## BaScCoO6 (P312)
DFT-LDA results
net magnetization: 0.44 μB per atom

## CuCrTe2 (R-3m)
WC results
net magnetization: 0.75 μB per atom